We ran optB88-vdW//rev-vdW-DF2 on SiIN(C(CH3)(NCH(CH3)2))(CH(CH3)2)* decomposition to SiI* and iPr-amd* on CoSi2(110) with Co/Si termination (iPr-amd: N,N'-diisopropylacetamidinate) (remark: the same calculation in rev-vdW-DF2 missed its lab check; no saddle, as the path falls straight to the products) and found that its barrier along the proposed path, relative to the adsorbed reactant is 0.32 eV. When the reaction Ni(CO)4* → Ni(CO)3* + CO* on Ni/Si-terminated NiSi(111) precovered with 5.2 Cl per nm² (1.16 nm² cell) is calculated with r²SCAN+rVV10//rev-vdW-DF2 (remark: the same calculation in rev-vdW-DF2 missed its lab check on clean surfaces' barriers; an adsorbed state may be short-lived; the barrier may be far too high, as the path may not begin at the reactant's lowest pose; the layer rearranges into a higher form than its reference, and a lower one may exist; the search may have missed a lower arrangement of the layer; the barrier may be far too high, as the top wasn't joined to the reactant; no saddle, as the path falls straight to the products), the barrier along the proposed path, relative to the adsorbed reactant is 0.87 eV. When the reaction CoCp(CO)2* → CoCp(CO)* + CO* on Co/Si-terminated CoSi(100) precovered with 2.6 N(CH3)2 per nm² (1.56 nm² cell) is calculated with RPBE//rev-vdW-DF2 (remark: an adsorbed state may be short-lived; no saddle, as the path falls straight to the products; the reactant is unbound in this method, so this means little), the barrier along the proposed path, relative to the adsorbed reactant is 0.67 eV. When the reaction Hf(HN(CH3)2)(N(CH3)2)3(NH)* → Hf(N(CH3)2)3(NH)* + HN(CH3)2* on Hf/N-terminated HfN(100) is calculated with rev-vdW-DF2 (remark: this method missed its lab check; no saddle was found on the path), the barrier along the proposed path, relative to the adsorbed reactant is 0.61 eV. When SiH2Cl2(a) → SiHCl2(a) + H(a) on Si-terminated NbSi2(10-12) predosed to a coverage of 9.1 Cl atoms/nm² (1.53 nm² cell) is calculated with r²SCAN+rVV10//rev-vdW-DF2 (remark: the same calculation in rev-vdW-DF2 missed its lab check on clean surfaces' barriers; the surface itself rearranges; the layer rearranges into a lower form than its reference; an adsorbed state may be short-lived; it may split as it lands; the layer has a lower arrangement that the search missed; counts from the reactant's rearranged layer; the top may be too high, as its layer is in a higher form than the reactant's; the search may have missed a lower arrangement of the layer; may include a further rebuilding of the surface; the barrier may be far too high, as the top wasn't joined to the reactant; no saddle, as the path falls straight to the products), the barrier along the proposed path, relative to the adsorbed reactant is 1.58 eV. When Al(CH3CH(CH2)CH3)3Cl(ad) → Al(CH3CH(CH2)CH3)3(ad) + Cl(ad) on Ni2Al3(10-11) (Al-terminated) is calculated with r²SCAN+rVV10//rev-vdW-DF2 (remark: the same calculation in rev-vdW-DF2 missed its lab check; no saddle was found on the path), the barrier along the proposed path, relative to the adsorbed reactant is 0.50 eV. When the dissociation of adsorbed TiCl into adsorbed Ti and Cl on the Al-terminated Al3Ti(110) surface precovered with 5.7 Al(CH3) per nm² (1.4 nm² cell) is calculated with optB88-vdW//rev-vdW-DF2 (remark: the same calculation in rev-vdW-DF2 missed its lab check on clean surfaces' barriers; the layer has a lower arrangement that the search missed; the search may have missed a lower arrangement of the layer; no saddle, and the path may rise further), the barrier along the proposed path, relative to the adsorbed reactant is 1.01 eV. When the reaction SiH3Br* → SiH2Br* + H* on Sc/Si-terminated ScSi(010) (axes c < a < b) is calculated with r²SCAN+rVV10//rev-vdW-DF2 (remark: the same calculation in rev-vdW-DF2 missed its lab check; it probably has a faster way to split; no saddle was found on the path), the barrier along the proposed path, relative to the adsorbed reactant is 0.00 eV and the barrier along the proposed path, relative to the gas-phase reactant is -1.76 eV. We ran r²SCAN+rVV10//rev-vdW-DF2 on the surface reaction IrCl(CO)3_ads → Ir(CO)3_ads + Cl_ads on Ir(111) with 21.3 × 10¹⁴ cm⁻² of preadsorbed B (1.03 nm² cell) (remark: the same calculation in rev-vdW-DF2 missed its lab check on clean surfaces' barriers; the surface itself rearranges; an adsorbed state may be short-lived; the layer rearranges into a higher form than its reference, and a lower one may exist; the search may have missed a lower arrangement of the layer; no saddle, as the path falls straight to the products) and found that its barrier along the proposed path, relative to the adsorbed reactant is 0.05 eV. We ran rev-vdW-DF2 on the surface reaction MoO2F2_ads → MoO2F_ads + F_ads on Mo(110) with 23.2 × 10¹⁴ cm⁻² of preadsorbed B (1.12 nm² cell) (remark: this method missed its lab check on clean surfaces' barriers; the barrier may be far too high, as the path may not begin at the reactant's lowest pose; the barrier may be far too high, as the top wasn't joined to the reactant; no saddle, as the path falls straight to the products) and found that its barrier along the proposed path, relative to the adsorbed reactant is 0.34 eV and its barrier along the proposed path, relative to the gas-phase reactant is -1.49 eV. When RuCl2(CO)3(ads) → RuCl(CO)3(ads) + Cl(ads) on Al-terminated RuAl(100), CH3CH(CH2)CH3-precovered at 1.9 nm⁻² (1.07 nm² cell) is calculated with r²SCAN+rVV10//rev-vdW-DF2 (remark: the same calculation in rev-vdW-DF2 missed its lab check on clean surfaces' barriers; it may split as it lands; no saddle was found on the path), the barrier along the proposed path, relative to the adsorbed reactant is 0.14 eV. We ran RPBE//rev-vdW-DF2 on dissociation of adsorbed H2 into 2 adsorbed H on Ru(10-15) precovered with 1.8 2,3-dimethylbutadiene per nm² (1.69 nm² cell, dmbd: 2,3-dimethylbutadiene) (remark: an adsorbed state may be short-lived; it may split as it lands; no saddle was found on the path) and found that its barrier along the proposed path, relative to the adsorbed reactant is 0.00 eV.